Calculated properties

Q: What does HSE06 give for ZrCoPt2 (I4/mmm, #139)?
A: The density of electronic states g(E) within roughly 0.2 eV on either side of the Fermi level is 0.340 states/eV per atom, the DOS spin polarization near E_F is -8.51 % and the largest local spin magnetic moment μ_spin is 2.303 μ_B.

Q: What does optB88-vdW give for a Zr atom occupying a Ti lattice site (Zr_Ti) (site 3 of 4) in Ti5Nb3CN7 (Cm, #8) (1-in-10 replacement)?
A: The density of electronic states g(E) within roughly 0.4 eV on either side of the Fermi level is 0.400 states/eV per atom.

Q: What does PET-OMat-S (machine-learned potential) give for the (100) surface plane of Au3Sn2 (Fdd2, #43) (thickness t = 8.6 Å)?
A: The surface formation energy is 0.44 J m⁻².

Task: estimate the LDA result for a Cl atom occupying a Br lattice site (Cl_Br) in RbZn2BO3Br2 (R32, #155) (1-in-8 replacement) (remark: doubtful: it includes the strain energy of another functional's geometry).
Answer: substitutional energy -0.24 eV